Simulation summary

Formula	Space group	Case	Functional	Remark	Result	experimental value
Pt3CuAl2	P3m1	+3.6% biaxial strain in the (0001) plane	WC	-	density of states N(E) averaged over approximately EF ± 0.2 eV 0.518 states/eV per atom; elastic strain energy 27.96 meV per atom; direction-averaged in-plane stress σip (positive for tension) 7.713 GPa	-
TaTiC2	P4/mmm	-	LDA	-	density of states N(E) averaged over approximately EF ± 0.2 eV 0.291 states/eV per atom; average Fermi velocity 6.893 10⁵ m/s	-
rutile niobium(IV) oxide	P4₂/mnm	pressurized to 2.5 GPa	BLYP	-	density of states N(E) averaged over approximately EF ± 0.2 eV 0.583 states/eV per atom	-
IrIn₆	P4/mmm	-	AM05	doubtful	density of states N(E) averaged over approximately EF ± 0.2 eV 0.499 states/eV per atom	-
Cu₃AlNi₂	P3m1	same cell size and shape as Ru₃AlNi₂	HISS	-	density of states N(E) averaged over approximately EF ± 0.2 eV 0.255 states/eV per atom; spin polarization ratio near the Fermi energy -1.95 %; largest atomic spin magnetic moment 1.291 μB	-
ZrNb2W	P4/mmm	-	LDA	-	density of states N(E) averaged over approximately EF ± 0.2 eV 1.287 states/eV per atom; average Fermi velocity 4.215 10⁵ m/s	-
CoCu₅	P4/mmm	under uniaxial strain of +2.25% in the [001] direction	TASK	-	density of states N(E) averaged over approximately EF ± 0.2 eV 0.404 states/eV per atom; spin polarization ratio near the Fermi energy -41.25 %; largest atomic spin magnetic moment 2.013 μB	-
L12 MnNi₃	Pm3̄m	under uniaxial strain of +2% in the [110] direction	r2SCAN	-	density of states N(E) averaged over approximately EF ± 0.2 eV 0.487 states/eV per atom; average Fermi velocity 4.611 10⁵ m/s; spin polarization ratio near the Fermi energy -27.79 %; largest atomic spin magnetic moment 3.635 μB; elastic strain energy 3.580 meV per atom; uniaxial stress (tension positive) 4.865 GPa	unstrained MnNi3 (Cu3Au type, ordered, Pm-3m): ordered moment 3.18 μB (for Mn, 298 K, neutron diffraction)
Ti₃Mo₂Rh	P4/mmm	-	rev-vdW-DF2	-	density of states N(E) averaged over approximately EF ± 0.2 eV 0.963 states/eV per atom	-
Hf₃Ru₂Pt	P4/mmm	-	PBEsol	-	density of states N(E) averaged over approximately EF ± 0.2 eV 0.552 states/eV per atom; Voigt–Reuss–Hill shear modulus 62.98 GPa; Young's modulus E in the Hill approximation 171.3 GPa; elastic constant C11 300.0 GPa; elastic constant C12 144.3 GPa; elastic constant C13 176.7 GPa	-
Ti₂TaNb₃	Cmmm	same cell size and shape as Ti₂TaMo₃	TM	-	density of states N(E) averaged over approximately EF ± 0.2 eV 1.662 states/eV per atom	-
titanium(II) oxide (TiO)	P6̄2m	-	r2SCAN	-	density of states N(E) averaged over approximately EF ± 0.2 eV 0.110 states/eV per atom; free-carrier plasma energy averaged over all directions 1.932 eV; bare in-plane plasma frequency ωp,ab 1.929 eV; Drude plasma frequency for light polarized along c 1.939 eV; ρ × λ (directional average) 54.23 10⁻¹⁶ Ω m²; ρ0λ within the basal plane 52.46 10⁻¹⁶ Ω m²	-
Lu₂SiS	R3̄m	same cell size and shape as Sc₂SiS	PBEsol	-	density of states N(E) averaged over approximately EF ± 0.2 eV 0.333 states/eV per atom; average Fermi velocity 4.333 10⁵ m/s	-
Ir₂PdGe₃	P4/mmm	-	vdW-DF3-opt2	-	density of states N(E) averaged over approximately EF ± 0.2 eV 0.751 states/eV per atom	-
W₅Mo₃	Im3̄m	-	r2SCAN-L	doubtful	density of states N(E) averaged over approximately EF ± 0.2 eV 0.476 states/eV per atom	-
CaMn₂Sn₂	I4/mmm	-	HSE06	-	density of states N(E) averaged over approximately EF ± 0.2 eV 0.214 states/eV per atom; Voigt–Reuss–Hill shear modulus 24.28 GPa; Young's modulus E in the Hill approximation 62.54 GPa; largest atomic spin magnetic moment 4.452 μB; Voigt-Reuss-Hill Poisson ratio ν_VRH 0.288; longitudinal sound speed in the polycrystalline material 3.966 km s⁻¹	-